Computed values

We ran DFT-LDA on a neutral tin vacancy defect (site 2 of 2) in Si$_{3}$GeSn$_{2}$ (space group P3m1) (24-atom simulation cell, with respect to the elemental phases) (remark: doubtful: it includes the strain energy of another functional's geometry) and found that its formation energy E$_{f}$ is 0.6 eV.
We ran DFT-LDA on a freestanding sheet of ZrHf$_{3}$Se$_{8}$ (space group C2/m) (1-layer-thick film) and found that its conduction band minimum below the vacuum level is 5.3 eV.
We ran WC on a (0001) thin film of PbTi$_{3}$ (roughly 10 Å in thickness, outermost Pb sites occupied by Sn) and found that its average DOS within approximately ±0.2 eV of the Fermi level is 1.312 states/eV per atom, its spin polarization around the Fermi energy is -2.61 % and its maximum spin magnetic moment on a single atom is 0.371 Bohr magnetons.
When MoO3 (Pnma) is measured, the ionisation energy is 9.5 eV. When a freestanding sheet of epsilon-molybdic anhydride (1-layer-thick film) is calculated with HSEsol, the E$_{vac}$ − E$_{VBM}$ is 9.6 eV.
When Pd$_{3}$Ir$_{2}$ (space group Immm) is calculated with PET-OMat-S (machine-learned potential), the compression modulus is 220 GPa.
We ran PET-MAD-S 1.6 (machine-learned potential) on a (10$\bar{1}$0)-oriented surface of Mg$_{4}$CaSr (space group P6$_{3}$mc) (t$_{film}$ = 11.0 Å) and found that its surface energy σ is 0.6 J/m2.
We ran PBE+D3(BJ) on a germanium atom occupying a niobium lattice site in NbVSe$_{4}$ (space group P$\bar{6}$m2) (substituted fraction x = 1/4) and found that its cell length a is 3.413 Å, its length of lattice vector c is 11.95 Å, its mean dopant–neighbour distance over the 6 closest atoms is 2.654 Å and its atomic volume change ΔΩ/Ω$_{0}$ is 2.253 %.
When a (110)-oriented surface of InKS$_{2}$ (space group I$\bar{4}$2d) (t$_{film}$ = 7.6 Å) is calculated with DFT (PBEsol), the E$_{vac}$ − E$_{VBM}$ is 5.0 eV.
When a sheet of Sb2Se3 (space group Pnma) (2 layers) is calculated with PBE+D3(BJ), the cleavage energy is 0.6 J/m2.
When a (11$\bar{2}$0)-oriented surface of MgGePAs (space group R3m) (t$_{film}$ = 6.0 Å) is calculated with PBE+D3 (remark: doubtful), the electron work function is 5.1 eV.
When a neutral selenium vacancy defect (4-fold site) in Bi$_{2}$Se$_{3}$O$_{10}$ (space group C2/c) (cell size N$_{atoms}$ = 30) is calculated with DFT (PBE), the average outward movement of the atoms coordinating the defect site is -0.690 Å and the maximum atomic displacement in the host lattice is 1.645 Å.
When SiC (space group Cm) is calculated with DFT-LDA (remark: doubtful: it includes the strain energy of another functional's geometry), the ΔH$_{mix}$ from the C2/m end members Si and C is -108.8 meV atom⁻¹.
When a (100)-oriented surface of FeNi (space group C2/m) (t$_{film}$ = 16.2 Å) is calculated with MEAM (force field), the surface energy σ is 1.9 J/m2.
We ran MACE-MPA-0 (machine-learned potential) on a freestanding sheet of Bi$_{3}$Se$_{4}$ (space group R$\bar{3}$m) (1-layer-thick film) (remark: doubtful: it includes the strain energy of another functional's geometry) and found that its E$_{f}$ is -0.4 eV/atom.
When a (001) film of FeCoNi (about 12 Å thick (on the ordered crystal's own axes), with Ru for the outermost Fe) is calculated with DFT (PBE), the magnetization M is 1.4 Bohr magnetons per atom.
When a (001)-oriented surface of GeSiO$_{4}$ (space group P2/c) (t$_{film}$ = 9.3 Å) is calculated with vdW-DF-C09, the conduction band minimum below the vacuum level is 4.4 eV.
We ran r²SCAN+D3(BJ) on Zn$_{8}$Cd$_{8}$SbSe$_{11}$Te$_{4}$ (space group Fmm2) (remark: doubtful) and found that its maximum spin magnetic moment on a single atom is 0.036 Bohr magnetons.
When a (010)-oriented surface of Nb$_{3}$Hf$_{2}$ (space group Fmmm) (t$_{film}$ = 9.8 Å) is calculated with DFT (PBEsol), the average DOS within approximately ±0.2 eV of the Fermi level is 1.480 states/eV per atom.
We ran PW91 on Sr2HfRuO6 (space group I4/m) (remark: doubtful: it includes the strain energy of another functional's geometry) and found that its E$_{f}$ is -2.7 eV/atom.
When SnGe$_{2}$SiO$_{8}$ (space group C2) is calculated with DFT (PBE) (remark: doubtful: it includes the strain energy of another functional's geometry), the E$_{f}$ is -1.8 eV/atom.
When Al substituting for Si (site 4 of 6) in Sn2Ge3Si3 (space group P1) (1 in 12) is calculated with DFT (PBEsol), the cell length a is 4.100 Å, the unit-cell parameter b is 7.126 Å, the length of lattice vector c is 13.62 Å, the mean dopant–neighbour distance over the 4 closest atoms is 2.490 Å and the atomic volume change ΔΩ/Ω$_{0}$ is 0.506 %.
When a (100)-oriented surface of InSc$_{5}$N$_{6}$ (space group C2/m) (t$_{film}$ = 4.8 Å) is calculated with DFT (PBE), the surface energy σ is 2.9 J/m2.
We ran DFT (r2SCAN) on a zirconium atom occupying a hafnium lattice site (site 1 of 2) in VHf$_{2}$N$_{3}$ (space group P$\bar{3}$m1) (x_Zr = 8.33%) and found that its average DOS within approximately ±0.4 eV of the Fermi level is 0.436 states/eV per atom.
When an oxygen atom occupying a nitrogen lattice site (site 4 of 4) in GeSi$_{2}$N$_{4}$ (space group P2$_{1}$/m) (substituted fraction x = 1/16) is calculated with MACE-MPA-0 (machine-learned potential), the substitution energy is -1.9 eV.